Calculated properties

Ge2 Sn1 (space group #141), Al substitutional on Sn, 1-in-10 replacement by DFT-HSE06 -> DOS within ~0.4 eV of EF 0.140 states/eV per atom
Ag1 Ni5 Te8 (space group #119), neutral Ni monovacancy (4-fold site), calculated in a cell of 28 atoms by SCAN+rVV10 -> DOS within ~0.4 eV of EF 0.592 states/eV per atom
MnFe6CoB4 (space group Cmm2), neutral Fe vacancy (next to 4 B, 10 Fe and 1 Mn), 36-atom cell by DFT-PBEsol -> DOS within ~0.4 eV of EF 0.919 states/eV per atom, degree of spin polarisation around EF 2.99 %, M_tot per cell 32.58 μB, maximum site-projected spin moment 2.107 μB
Hf1 Se8 Ta1 Ti2 (space group #8), neutral interstitial H, calculated in a cell of 36 atoms by optB88-vdW -> DOS within ~0.4 eV of EF 0.421 states/eV per atom
Ni5 Pd1 Ti2 (space group #139) by DFT-PBEsol (remark: doubtful: the average over energy may be far from the value at the Fermi level itself, and can even change the other way) -> DOS within ~0.4 eV of EF 0.821 states/eV per atom
Al1 C3 Nb2 Zr1 (space group #8) by DFT-r2SCAN -> DOS within ~0.4 eV of EF 0.337 states/eV per atom, GH 106.5 GPa, Young's modulus (Voigt–Reuss–Hill average) 269.7 GPa, excess enthalpy over a mechanical mixture of C2/m Zr₂Nb₂C₃ and C2/m Al₂Nb₂C₃ 46.06 meV per atom, polycrystalline Poisson's ratio ν (Hill average) 0.266, polycrystalline P-wave velocity 7.297 km s⁻¹
Heusler FeCo₂Ge, In substitutional on Fe, 1-in-8 replacement by DFT-r2SCAN -> DOS within ~0.4 eV of EF 0.198 states/eV per atom, degree of spin polarisation around EF 59.13 %, M_tot per cell 43 μB, maximum site-projected spin moment 3.121 μB
AlB2-type TaB2 (space group P6/mmm) by DFT-PBEsol -> DOS within ~0.4 eV of EF 0.318 states/eV per atom
As1 La2 Se1 (space group #123), P substitutional on Se, 1-in-8 replacement by DFT-PBEsol -> DOS within ~0.4 eV of EF 0.363 states/eV per atom
In1 Pd5 Se1 (space group #123) by DFT-PBEsol -> DOS within ~0.4 eV of EF 0.424 states/eV per atom
Ge1 La1 Zr1 (space group #139) by HISS -> DOS within ~0.4 eV of EF 1.000 states/eV per atom
C6 Cr23 (space group #225), Cd substitutional on Cr (4-fold site), 1-in-23 replacement by HSE12s -> DOS within ~0.4 eV of EF 0.544 states/eV per atom
Rh2 Ti2 Y1 (space group #139), neutral interstitial H, calculated in a cell of 25 atoms by optB88-vdW -> DOS within ~0.4 eV of EF 0.868 states/eV per atom
Au1 Sn1 Sr1 (space group #63) by DFT-r2SCAN -> DOS within ~0.4 eV of EF 0.552 states/eV per atom
La1 O12 Ta4 (space group #229), Sb substitutional on Ta, 1-in-8 replacement by DFT-PBEsol -> DOS within ~0.4 eV of EF 0.382 states/eV per atom
ordered W₂.₅Mo₀.₅Al (space group #115) by DFT-HSE06 -> DOS within ~0.4 eV of EF 0.331 states/eV per atom, GH 156.2 GPa, Young's modulus (Voigt–Reuss–Hill average) 393.0 GPa, elastic stiffness c11 548.8 GPa, elastic stiffness c12 127.7 GPa, elastic stiffness c13 138.7 GPa
C1 W2 (space group #60), Cr substitutional on W, 1-in-16 replacement by DFT-HSE06 -> DOS within ~0.4 eV of EF 0.402 states/eV per atom
AlB2P3 (space group P63mc), Ga substituting for B (site 2 of 2), 1 in 16 by DFT-PBEsol -> DOS within ~0.4 eV of EF 0.080 states/eV per atom
Al1 C3 Mo2 Nb2 (space group #194), W substitutional on Mo, 25% W doping by DFT-r2SCAN -> DOS within ~0.4 eV of EF 0.443 states/eV per atom
Ag1 Ca2 Pd4 Sb3 (space group #115), In substitutional on Pd (site 1 of 3), 25% In doping by DFT-PBEsol -> DOS within ~0.4 eV of EF 0.355 states/eV per atom
Am1 Sb1 (space group #166), Cd substitutional on Sb, 1-in-14 replacement by MS-PBEl (remark: doubtful) -> DOS within ~0.4 eV of EF 2.633 states/eV per atom
Au3Cu (space group Pmmn), Hg substituting for Au (site 2 of 2), 1 in 24 by HSE12s -> DOS within ~0.4 eV of EF 0.236 states/eV per atom
L12 Pt₃Ag, Li substitutional on Pt, 1-in-24 replacement by r²SCAN-L -> DOS within ~0.4 eV of EF 0.849 states/eV per atom
ordered Hf₀.₅Zr₀.₅S₁.₂₅Te₀.₇₅ (space group #1) by DFT (LDA) -> DOS within ~0.4 eV of EF 0.232 states/eV per atom